Computed values

When the (111) surface of intermetallic PaPb$_{3}$ (space group Pm-3m) is calculated with r²SCAN, the work function φ is 3.8 eV.
We ran r²SCAN on LiSr2Tl3 (space group Cm) and found that its K$_{0}$ is 30 GPa.